Computed values

Compound  Space group  System  Functional  Calculated band gap [eV]
InAlSb2  P-4m2  -  PBEsol  0.5
Ga2InBAs4  Cm  -  HSEsol+SOC  0.6
In3GaP3As  Cm  +2.4% biaxial strain in the (001) plane  r2SCAN+D4  0.5
In4NiIr  P4/mmm  lattice parameters set to IrNiSn4 values  r2SCAN  0.0